## UBe₂N₂ (space group P-3m1)
r2SCAN meta-GGA results
atomic volume: 9.3 Å³/atom

## Sn₃Sr₃RbCl₁₃ (space group R3)
HSEsol results
atomic volume: 29.6 Å³/atom

## Al₇Ga₂Pt₆ (space group R-3)
r2SCAN meta-GGA results
atomic volume: 16.0 Å³/atom

## Dy₂CaBaSe₄S (space group Cmc2₁)
DFT (PBE) results
atomic volume: 28.3 Å³/atom

## WNb₂B₂ (space group P4/mbm)
DFT (PBE) results
atomic volume: 12.3 Å³/atom

## NiFeLi₄Si₆ (space group P-3m1)
r2SCAN meta-GGA results
atomic volume: 13.3 Å³/atom

## Mn₃Li₇O₃F₇ (space group P4/mmm)
r²SCAN+U results
atomic volume: 9.3 Å³/atom

## B₂TeO₅ (space group C2)
r2SCAN meta-GGA results
atomic volume: 12.4 Å³/atom